Simulation summary

| Compound | Symmetry | Theory | Result | observed |
|---|---|---|---|---|
| CsMo3S3 | P63/m | r2SCAN | density ρ 5.05 g/cc; ΔE vs. competing phases -64 meV/atom; atomisation energy per atom 4.75 eV per atom | - |
| TlAuCl2 | Pnma | r2SCAN+rVV10 | density ρ 7.34 g/cc; atomisation energy per atom 2.97 eV per atom | - |
| CsSbO3 | R-3 | r2SCAN | density ρ 5.03 g/cc; ΔE vs. competing phases -9 meV/atom; atomisation energy per atom 4.06 eV per atom | - |
| RhTe3 | Pnnm | r2SCAN+rVV10 | density ρ 7.83 g/cc; atomisation energy per atom 3.71 eV per atom; electronic DOS g(EF) 0.061 per eV per atom | - |
| Ga2CrVO6 | R3 | PBE | density ρ 5.55 g/cc; ΔE vs. competing phases 74 meV/atom; atomisation energy per atom 5.25 eV per atom; electronic DOS g(EF) 0.25 per eV per atom | - |
| K2V3O6(PO4) | Pna21 | r2SCAN+U | density ρ 3.11 g/cc; ΔE vs. competing phases 6 meV/atom | - |
| TlNiCl3 | P63/mmc | r2SCAN+U | density ρ 5.08 g/cc | - |
| CuMn2S3 | Cc | r2SCAN | density ρ 3.80 g/cc; atomisation energy per atom 4.02 eV per atom; electronic DOS g(EF) 0.542 per eV per atom | - |
| LaTiO2N | Pnma | PBE | density ρ 6.24 g/cc; ΔE vs. competing phases 82 meV/atom; atomisation energy per atom 6.86 eV per atom | - |
| NaYTe2 | R-3m | PBE | density ρ 4.74 g/cc; ΔE vs. competing phases -85 meV/atom; atomisation energy per atom 3.87 eV per atom | - |
| Cs2MnBr5 | I4mm | r2SCAN+U+rVV10 | density ρ 4.00 g/cc; ΔE vs. competing phases 43 meV/atom | - |
| spinel CdCr2Se4 | Fd-3m | PBE | density ρ 5.53 g/cc; ΔE vs. competing phases -7 meV/atom; atomisation energy per atom 3.35 eV per atom | density 5.68 g/cm³ (spinel) |
| PmIr2P2 | P3121 | r2SCAN | density ρ 10.78 g/cc; electronic DOS g(EF) 0.668 per eV per atom | - |
| AgCd2Xe2I5 | Cm | r2SCAN+D4 | density ρ 4.42 g/cc | - |
| rubidium fluoroborate | F-43m | r2SCAN | density ρ 2.89 g/cc; ΔE vs. competing phases 35 meV/atom; atomisation energy per atom 4.92 eV per atom | - |
| Ni2TiTcO6 | R-3 | r2SCAN+rVV10 | density ρ 5.93 g/cc; ΔE vs. competing phases 9 meV/atom; atomisation energy per atom 5.86 eV per atom | - |